Within DFT-r2SCAN, an ordered alloy with Bi substituting for 1 of 8 N atoms in aluminium nitride (AlN) (P63mc) (B4 parent lattice, cell formula Al8N7Bi, cell symmetry P3m1, total charge 0) is found to have a mean lattice constant a (of the host's cell) of 3.275 Å and a mean lattice constant c (of the host's cell) of 5.259 Å. An ordered alloy with W substituting for 1 of 8 Ti atoms in titanium(III) nitride (TiN) (Fm-3m) (neutral Ti7WN8 cell of symmetry Fm-3m) was studied in DFT-r2SCAN, where its mean lattice constant a (of the host's cell) equals 4.241 Å.